Simulation summary

| Formula | Space group | System | Functional | Result |
|---|---|---|---|---|
| Zn₄MnO₅ | #82 | - | r2SCAN+U | K0 144 GPa |
| LiScTi₂O₆ | #148 | - | PBE0 | atomic volume 11.6 A^3/atom |
| Ti₂IrCuGe₂ | #122 | - | r²SCAN | K0 153 GPa |
| ordered Hg₀.₅Cd₀.₅Te₀.₅Se₀.₅ | #160 | - | r²SCAN | enthalpy of formation -0.44 eV atom⁻¹ |
| ScTi₂Ru₃ | #164 | (101̄3) surface plane | r²SCAN | electron work function 3.54 eV |
| LiBTe2 | I-42d | - | HSE | magnetic moment per atom 0.00 Bohr magnetons per atom |
| Sr₂Al₂TiGeO₆(BO₃)₂ | #147 | - | r²SCAN | enthalpy of formation -2.96 eV atom⁻¹ |
| ordered Ta₀.₅Nb₀.₅Mo | #225 | spin-orbit: if heavy | the Boltzmann equation for a metal (on r2SCAN's electron-phonon coupling, with PBEsol's spin-orbit correction) | ρph(300 K) 4.65 μΩ cm; ρph(300 K) along the best-conducting direction (r2SCAN, SOC-corrected where applicable) 4.65 μΩ cm; maximum-to-minimum directional resistivity ratio from r2SCAN with any spin-orbit coupling correction 1.00; electron MFP at 300 K (r²SCAN, incl. SOC correction if any) 15.9 nm; electron Drude lifetime τD at T = 300 K from r2SCAN, with spin–orbit correction if any 16.7 fs; ρ(300 K) for 8 nm × 8 nm wire (r2SCAN, SOC-corrected where applicable) 13.8 μΩ cm |
| Li₂PdCuH₆ | #225 | - | GGA-PBEsol | K0 84 GPa |
| MgNiO2 | R3 | temperature: 300 | Boltzmann equation in PET-OMat, on a structure that the potential relaxed and DFT didn't | direction-averaged lattice thermal conductivity at 300 K from the phonon BTE with a machine-learning interatomic potential 13.13 W/(m K); phonon thermal conductivity in the direction of highest conductivity at 300 K from Boltzmann transport calculations with an ML potential 14.01 W/(m K); lattice contribution to the thermal conductivity at 300 K, minimized over direction (Boltzmann equation, ML interatomic potential) 12.69 W/(m K); ratio of κL along the most conductive direction to that along the least conductive at 300 K (Boltzmann transport, ML interatomic potential) 1.10; directionally averaged lattice thermal conductivity κL of the isotopically pure crystal at 300 K from the phonon BTE with an ML potential 13.23 W/(m K); phonon ⟨Γ/ω⟩ at 300 K (MLIP, BTE) 1.37 % |
| ordered Mg₀.₇₅Hg₀.₂₅Se | #215 | - | strained cells' levels (r2SCAN, without spin-orbit coupling) | deformation potential Ξ of the conduction band 2.3 eV |
| Cd2AsBr | I-42d | - | HSE | calculated Eg 1.38 eV |